DFT results

RbMgAuS₂ in Cmme, orthorhombic by r2SCAN+rVV10 -> hole mass (along a) 0.22 m_e, hole mass (along c) 1.4 m_e, hole mass (along b) 37 m_e
Th₂NpN₅ in C2/c, monoclinic by r2SCAN meta-GGA -> hole mass (along b) 0.81 m_e, hole mass (at 7° from a) 1.6 m_e, hole mass (at 7° from the normal to the ab plane) 6.8 m_e
C₁₀H₁₂N₂OS₂ in P1̄, triclinic by r2SCAN+rVV10 -> hole mass (at 26° from [1−10]) 0.96 m_e, hole mass (at 20° from [110]) 5.2 m_e
Ba₄In₂Se₂S₅ in P4/mbm, tetragonal by r2SCAN+rVV10 -> hole mass (in the ab plane) 1.1 m_e, hole mass (along c) 11 m_e
CsFe(HPO₄)F₂ in C222₁, orthorhombic by r2SCAN+U -> hole mass (along c) 11 m_e, hole mass (along a) 31 m_e
Ti3O(PO4)3 in P21/m by r2SCAN+U -> hole mass (along b) 3.7 m_e
Ba₂CuPuO₆ in I4/m, tetragonal by r2SCAN meta-GGA -> hole mass (in the ab plane) 11 m_e
C10H8N2O8Se2V2 in P-1 by r2SCAN+rVV10 -> hole mass (at 6° from a) 14 m_e
TlAlSiO₄ in Pnma, orthorhombic by r2SCAN meta-GGA -> hole mass (along a) 2.7 m_e, hole mass (along c) 4.7 m_e, hole mass (along b) 6.7 m_e
AgInTeS in I2₁2₁2₁, orthorhombic by r2SCAN+rVV10 -> hole mass (along a) 0.90 m_e, hole mass (along b) 1.0 m_e, hole mass (along c) 1.1 m_e
natisite-type lithium vanadyl silicate by r2SCAN+U -> hole mass (in the ab plane) 47 m_e, hole mass (along c) 40 m_e
CsBaZnBr₅ in C2/c, monoclinic by r2SCAN+rVV10 -> hole mass (along c) 3.5 m_e, hole mass (normal to the bc plane) 7.1 m_e, hole mass (along b) 14 m_e
KLa₂TaO₆ in C2/m, monoclinic by r2SCAN meta-GGA -> hole mass (along b) 3.1 m_e, hole mass (at 3° from a) 5.5 m_e, hole mass (at 3° from the normal to the ab plane) 27 m_e
GdH₂Cl in R3̄m, rhombohedral by r2SCAN+rVV10 -> hole mass (in the ab plane) 0.24 m_e
I-phase copper(I) tetrathiomolybdate by r2SCAN+rVV10 -> hole mass (in the ab plane) 1.1 m_e, hole mass (along c) 1.3 m_e
ordered Mn₂In₂Se₂.₅S₂.₅ in Cm, monoclinic by r2SCAN+rVV10 -> hole mass (along b) 0.45 m_e, hole mass (along c) 3.1 m_e
BaHgGa₂Cl₈ in R3̄, rhombohedral by r2SCAN+rVV10 -> hole mass (in the ab plane) 6.3 m_e
CsNpSiS₄ in P1̄, triclinic by r2SCAN+rVV10 -> hole mass (at 2° from b) 42 m_e
La₈Cu₃O₁₆ in P1, triclinic by r2SCAN meta-GGA -> hole mass (at 19° from c) 2.8 m_e, hole mass (at 12° from the normal to the ac plane) 5.7 m_e, hole mass (at 15° from a) 10 m_e
PbBeF₄ (lead tetrafluoroberyllate) in Pnma, orthorhombic by r2SCAN+rVV10 -> hole mass (along c) 2.7 m_e, hole mass (along a) 3.1 m_e, hole mass (along b) 12 m_e
RbYMgTe₃ in Cmcm, orthorhombic by r2SCAN+rVV10 -> hole mass (along a) 0.27 m_e, hole mass (along c) 1.4 m_e, hole mass (along b) 2.0 m_e
C₈H₆BrIN₂O₃ in P1̄, triclinic by r2SCAN+rVV10 -> hole mass (at 12° from the normal to the bc plane) 3.5 m_e, hole mass (at 25° from b) 4.7 m_e, hole mass (at 3° from [011]) 8.6 m_e
ordered Sr₂NBr₀.₈Cl₀.₂ in R3̄m, rhombohedral by r2SCAN meta-GGA -> hole mass (in the ab plane) 11 m_e
LuHCl₂ in P6₃/mmc, hexagonal by r2SCAN+rVV10 -> hole mass (in the ab plane) 1.6 m_e, hole mass (along c) 0.95 m_e